Simulation summary

Q: What does LC-ωPBE-D3(BJ)/SMD//B3LYP-D4 give for the transformation of CH3C(O)OOH plus Si(OH)3(SnH3) into CH3COOH plus Si(OH)3(OSnH3) under aqueous conditions (undissociated molecules at 1 mol/L in pure water, no explicit solvent) (remark: checked against only a few measurements)?
A: The ΔG_rxn at 25 °C is -469.2 kJ mol⁻¹.